MgCd3O4 (P-43m)
functional: PBEsol
atomic volume: 15.1 Å3/atom

Li2CuVS3Se (Cm)
functional: MACE-MPA-0 (machine-learned potential)
v_t (polycrystal): 1.948 km s⁻¹
Debye characteristic temperature from elastic data: 219.1 K

RhIr2Mg3 (P4/mmm, no. 123), keeping the RhNi2Mg3 lattice
functional: HSE06
DOS within ~0.2 eV of E_F: 0.360 states/eV per atom

Y2PtAg (Fm-3m, no. 225)
functional: r2SCAN
electronic MFP λ_e (T = 300 K): 6.025 nm

RbCuSeTe2 (C2/c, no. 15)
functional: MACE-MPA-0 (machine-learned potential)
formation energy per atom: -0.40 eV per atom

BaSrNb2O6 (Fm-3m, no. 225), external pressure of 7.5 GPa
functional: r²SCAN+SOC
DOS within ~0.2 eV of E_F: 0.232 states/eV per atom

SrAgAsO4 (Cmcm)
functional: MACE-MPA-0 (machine-learned potential)
atomic volume: 15.9 Å3/atom

BaPt3Ge2 (P6/mmm, no. 191)
functional: PBEsol
lowest zone-center optical phonon frequency (negative if imaginary): 37.74 cm^-1